Simulation summary

Task: estimate the DFT-r2SCAN result for an In atom (neighbours O at 2.14, 2.18, 2.19, 2.23, 2.24 and 2.35 Å; nearest metal Ga at 2.96 Å; 4.55 Å from the defect) at interstitial H (charge 0; as H on metal; nearest metals Zn at 1.8 Å, Zn at 1.9 Å, In at 2.5 Å, Ga at 2.8 Å and Zn at 3.4 Å) in amorphous phase of InGaZnO4 (3 K/ps quench) (remark: a learned potential made the glass; the structure isn't a minimum in HSE06; this form is never the stable one in HSE06).
Answer: spin-up minus spin-down s-electron count in the atomic PAW sphere -0.001 electrons, on-site p spin magnetisation within the PAW radius 0.000 electrons and d-orbital spin population in the atom's PAW sphere 0.001 electrons